Computed values

formula; case; functional; remark; monolayer thickness (from the uncoated surface's top atom to the molecules', not counting H) [Å]
(111) face of bare silver; ordered monolayer of the amine C8H19N (R-NH2 → RNH2*, R = octyl), molecular coverage 5.56 nm⁻², 2 per periodic cell; rev-vdW-DF2; "this kind of calculation missed its lab check; not every molecule is bonded to the surface"; 12.1
clean NiAl(110) surface; ordered monolayer of the alkyne C10H18 (R-C≡CH → RCC* + ½ H2, R = octyl), molecular coverage 4.33 nm⁻², 1 per periodic cell; rev-vdW-DF2; this kind of calculation missed its lab check; 9.8
clean rutile TiO2(110); ordered monolayer of the alcohol C4H10O (R-OH → RO* + H*, R = butyl, H* on a surface anion), molecular coverage 2.61 nm⁻², 1 per periodic cell; rev-vdW-DF2; "this kind of calculation missed its lab check; sensitive to the slab's thickness"; 2.9
bare CoSi2(111), ending in a Si-Co-Si trilayer; ordered monolayer of the carboxylic acid C19H38O2 (R-COOH → RCOO* + ½ H2, R = octadecyl), molecular coverage 3.28 nm⁻², 2 per periodic cell; rev-vdW-DF2; this kind of calculation missed its lab check; 15.6
(111) face of bare aluminum; ordered monolayer of the thiol C7H8S (R-SH → RS* + ½ H2, R = benzyl), molecular coverage 4.15 nm⁻², 2 per periodic cell; rev-vdW-DF2; this kind of calculation missed its lab check; 7.2
bare (001) surface of the monoclinic polymorph of ZrO2; ordered monolayer of the phosphonic acid C10H6F17O3P (R-PO(OH)2 → RPO3H* + H*, R = 1H,1H,2H,2H-perfluorodecyl, H* on a surface anion), molecular coverage 3.73 nm⁻², 1 per periodic cell; rev-vdW-DF2; this kind of calculation missed its lab check; 14.6
bare (001) surface of the monoclinic polymorph of WO3; ordered monolayer of the phosphonic acid C7H9O3P (R-PO(OH)2 → RPO3H* + H*, R = benzyl, H* on a surface anion), molecular coverage 3.69 nm⁻², 2 per periodic cell; rev-vdW-DF2; "this kind of calculation missed its lab check; protons moved, so the layer isn't quite the equation's product"; 6.2
bare TiN(100); ordered monolayer of the alcohol C18H38O (R-OH → RO* + ½ H2, R = octadecyl), 3.74 molecules per nm², 1 per cell; rev-vdW-DF2; this kind of calculation missed its lab check; 16.9